DFT results

crystal  case  functional  remark  s-projected atomic spin population (PAW sphere) [electrons]  on-site p spin magnetisation within the PAW radius [electrons]  spin-up minus spin-down d occupation in the atom's PAW sphere [electrons]
low-density amorphous structure of InGaZnO4 at 5.53 grams per cubic centimetre  In atom (neighbours O at 2.08, 2.09, 2.12, 2.14 and 2.19 Å; nearest metal Zn at 3.08 Å; 6.31 Å from the defect) at an O vacancy (charge +1; the missing O was bonded to 1 Ga and 2 Zn; nearest metals Ga at 1.8 Å, Zn at 1.9 Å, Zn at 2.2 Å, Zn at 3.2 Å and Zn at 3.5 Å)  LAK on r2SCAN geometries  a learned potential made the glass; this form is never the stable one in HSE06  0.003  0.003  0.001